DFT results

Task: estimate the HSE06 on r2SCAN geometries result for an O atom (bonded to 1 In and 2 Ga; 3.17 Å from the defect) at interstitial H (charge +1; as a hydroxyl; nearest metals In at 2.5 Å, Zn at 2.5 Å, In at 2.7 Å, In at 2.7 Å and Zn at 2.7 Å) in amorphous phase of In-Ga-Zn-O with 1:1:2 cation stoichiometry (remark: such values missed their lab check; a learned potential made the glass).
Answer: electric quadrupole coupling constant C_Q of the O-17 nucleus 5.75 MHz

Task: estimate the HSE06 on r2SCAN geometries result for an O atom (bonded to 3 Ga at 1.85 to 1.98 Å) in amorphous Ga2O3 (a-Ga2O3) (quenched structure 1, no defects) (remark: such values missed their lab check; a learned potential made the glass).
Answer: electric quadrupole coupling constant C_Q of the O-17 nucleus -4.87 MHz

Q: What does DFT (r2SCAN) give for an O atom (bonded to 2 In and 1 Ga at 1.84 to 2.17 Å) in amorphous In-Ga-Zn oxide (In:Ga:Zn = 2:1:1) (defect-free, quenched sample 1) (remark: such values missed their lab check; a learned potential made the glass)?
A: The electric quadrupole coupling constant C_Q of the O-17 nucleus is 6.00 MHz and the EFG tensor asymmetry is 0.56.

Q: What does DFT (r2SCAN) give for an O atom (bonded to 1 In, 2 Ga and 1 Zn; 3.24 Å from the defect) at interstitial H (charge -1; as a hydroxyl; nearest metals Ga at 2.3 Å, Ga at 2.4 Å, Ga at 2.7 Å, Zn at 2.7 Å and Zn at 2.7 Å) in amorphous InGaZnO4 (a-InGaZnO4) (remark: such values missed their lab check; a learned potential made the glass; the structure isn't a minimum in HSE06; it may ionize in a larger cell; metals trap two of the electrons, and in HSE06 such forms are almost never as stable as charge +1; includes a lasting rearrangement of the glass)?
A: The electric quadrupole coupling constant C_Q of the O-17 nucleus is 1.98 MHz and the EFG tensor asymmetry is 0.45.

Task: estimate the DFT (r2SCAN) result for an O atom (bonded to 2 Ga and 1 Zn at 1.81 to 1.99 Å) (the 3rd highest in coupling of 3 such) in amorphous gallium zinc oxide with an atomic Ga:Zn ratio of 2:1 (quenched structure 1, no defects) (remark: such values missed their lab check; a learned potential made the glass).
Answer: electric quadrupole coupling constant C_Q of the O-17 nucleus 5.39 MHz and EFG tensor asymmetry 0.37

Q: What does LAK on r2SCAN geometries give for an O atom (bonded to 2 In and 1 Zn; 3.84 Å from the defect) at an O vacancy (charge 0; the missing O was bonded to 2 In and 1 Ga; nearest metals Ga at 1.6 Å, In at 1.7 Å, In at 2.2 Å, Zn at 2.7 Å and Ga at 2.7 Å) in amorphous In-Ga-Zn oxide (In:Ga:Zn = 1:3:2) (remark: such values missed their lab check; a learned potential made the glass)?
A: The electric quadrupole coupling constant C_Q of the O-17 nucleus is -2.16 MHz.

Q: What does DFT (r2SCAN) give for an O atom (bonded to 2 In, 1 Ga and 1 Zn; 2.74 Å from the defect) at an O vacancy holding two H (charge 0; as two H on metals; the missing O was bonded to 1 Ga and 3 Zn; nearest metals Zn at 1.7 Å, Zn at 1.9 Å, Zn at 1.9 Å, Ga at 2.4 Å and In at 3.5 Å) in amorphous phase of In-Ga-Zn-O with 1:2:1 cation stoichiometry (remark: such values missed their lab check; a learned potential made the glass; includes a lasting rearrangement of the glass)?
A: The electric quadrupole coupling constant C_Q of the O-17 nucleus is 1.46 MHz and the EFG tensor asymmetry is 0.65.

Task: estimate the r2SCAN with semicore states result for an O atom (bonded to 2 In and 2 Zn at 1.90 to 2.29 Å) in amorphous phase of In-Ga-Zn-O with 3:1:2 cation stoichiometry (quenched structure 1, no defects) (remark: such values missed their lab check; a learned potential made the glass).
Answer: electric quadrupole coupling constant C_Q of the O-17 nucleus -2.56 MHz

Task: estimate the LAK on r2SCAN geometries result for an O atom (bonded to 2 In and 2 Ga; to 2 In and 1 Ga without the defect; 3.29 Å from the defect) at interstitial H (charge -1; as a hydroxyl; nearest metals Ga at 2.4 Å, Zn at 2.6 Å, Zn at 2.8 Å, In at 2.9 Å and Ga at 3.0 Å) in amorphous In-Ga-Zn oxide (In:Ga:Zn = 4:2:3) (remark: such values missed their lab check; a learned potential made the glass; metals trap two of the electrons, and in HSE06 such forms are almost never as stable as charge +1).
Answer: electric quadrupole coupling constant C_Q of the O-17 nucleus -2.10 MHz

Q: What does LAK on r2SCAN geometries give for an O atom (bonded to 1 In and 2 Ga; 3.30 Å from the defect) at an O vacancy (charge +2; the missing O was bonded to 4 Ga; nearest metals Ga at 2.1 Å, Ga at 2.1 Å, Ga at 2.1 Å, Ga at 2.2 Å and Ga at 3.3 Å) in amorphous indium gallium oxide with an atomic In:Ga ratio of 1:2 (remark: such values missed their lab check; a learned potential made the glass)?
A: The electric quadrupole coupling constant C_Q of the O-17 nucleus is 5.45 MHz.

Task: estimate the r2SCAN with semicore states result for an O atom (bonded to 2 In and 2 Ga at 1.86 to 2.23 Å) in amorphous phase of In-Ga-Zn-O with 2:2:1 cation stoichiometry (quenched structure 7, no defects) (remark: such values missed their lab check; a learned potential made the glass).
Answer: electric quadrupole coupling constant C_Q of the O-17 nucleus -2.37 MHz

Task: estimate the DFT (r2SCAN) result for an O atom (neighbours In at 2.17 Å (which has 6 O), In at 2.18 Å (6 O), In at 2.20 Å (5 O), In at 2.24 Å (4 O); 3.14 Å from the defect) at an O vacancy holding one H (charge -1; as H on metal; the missing O was bonded to 4 In; nearest metals In at 2.1 Å, In at 2.3 Å, In at 2.3 Å, In at 2.6 Å and Ga at 3.1 Å) in amorphous In-Ga oxide (In:Ga = 1:1) (remark: such values missed their lab check; a learned potential made the glass; it may ionize in a larger cell; metals trap two of the electrons, and in HSE06 such forms are almost never as stable as charge +1).
Answer: electric quadrupole coupling constant C_Q of the O-17 nucleus -1.53 MHz and EFG tensor asymmetry 0.65